According to ωB97M-V/SMD//B3LYP-D4 with no outer waters, [Ru(HO2)3(H2O)3]⁺ in aqueous solution (distorted octahedral, singlet, ligand bound by 3 O, protonated at O ×3; ligand, in any protonation state: peroxide) (remark: a structure keeps a stray imaginary mode) has a lowest Wiberg bond order from Ru to the ligand's O of 0.76, a highest Wiberg bond order from Ru to the ligand's O of 0.87, a smallest Wiberg bond order among the Ru–OH2 bonds of 0.21 and a largest Ru–water Wiberg bond order of 0.32.